When a pair made of a substitutional chlorine impurity at the oxygen site and a substitutional tantalum impurity at the zirconium site (ClO–TaZr) in monoclinic ZrO$_2$ (charge +1, spin 1/2, on the O site with 3 Zr at a mean 2.09 Å, about C1 symmetry, nucleus: Ta with 6 O at 2.03 to 2.20 Å and 1 Cl at 2.37 Å, part of the defect and with the most spin) is calculated with DFT-HSE06, the net spin within the atom's Voronoi cell is 0.638 electrons, the site-projected net spin of s character (PAW sphere) is 0.078 electrons, the site-projected net spin of p character (PAW sphere) is 0.002 electrons, the d-orbital spin population in the atom's PAW sphere is 0.624 electrons and the f-orbital spin population in the atom's PAW sphere is 0.001 electrons.
We ran DFT-r2SCAN on InAlP2 (P-4m2) with Be on 6.25% of the Al sites (6.8×10²⁰ cm⁻³) (ordered alloy, periodic array of neutral dopants, at the undoped r2SCAN lattice, no spin-orbit coupling) (remark: not checked against measurements) and found that its ΔE$_{VBM}$ (doped minus undoped, host cores aligned) is 0.076 eV, its spectral weight retained by the valence band edge is 99 %, its atom-projected weight of Be at the valence band edge E$_V$ is 0.4 %, its conduction-band shift ΔE$_c$ relative to the undoped crystal, aligned at the host cores is 0.066 eV, its unfolded spectral weight of the conduction band minimum is 100 % and its Be share of the CB edge is 0.5 %.
When a Ga dangling bond (backed by three N) near the interface of SiO2 on the polar faces of GaN (0.7 Å into the GaN from interface 1, the Ga face, (0001), of GaN against SiO2, total charge 0, reaction: Ga-Cl + H2O → Ga-OH + HCl) is calculated with RPBE (remark: one path at one site in one model; not checked against measurements), the forward activation energy is 1.97 eV, the back-reaction barrier, E$_b$,rev is 0.32 eV and the reaction energy ΔE$_r$ (E$_{FS}$ − E$_{IS}$) is 1.65 eV.
When a Zn atom (bonded to 4 O; 3.81 Å from the defect) at an O vacancy (charge +2; the missing O was bonded to 1 Ga and 2 Zn; nearest metals Zn at 1.7 Å, Ga at 2.6 Å, Zn at 3.1 Å, Zn at 3.2 Å and Ga at 3.3 Å) in amorphous GaZnO_x (Ga/Zn = 1/2) is calculated with LAK on r2SCAN geometries (remark: such values missed their lab check; a learned potential made the glass), the C_Q (e²qQ/h) of ⁶⁷Zn is 28.0 MHz.